First-principles data

formula; system; functional; remark; optical charge-transition level from charge -2 to -1, relative to the 4H-SiC VBM [eV]; reorganisation energy released in charge state -1 after vertical charge transition from -2 [eV]; offset ΔQ of the potential energy minima in the configuration coordinate diagram, -1/-2 [amu^½ Å]
an O vacancy near the interface of SiO2 on the polar faces of 4H-SiC (model 3); 3.2 Å into the amorphous SiO2 from interface 1, the Si face, (0001), of 4H-SiC against SiO2, at a site bonded to 2 Si; HSE06; "one site in one model; one charge is only metastable; this method missed its lab check"; 2.44; 1.14; 3.0